Simulation summary

rhombohedral Ga2InScO6 (R3, No. 146), under biaxial strain of -0.75% in the (0001) plane by r2SCAN meta-GGA -> energy relative to the unstrained cell 1.620 meV/atom, mean in-plane stress, positive in tension -3.077 GPa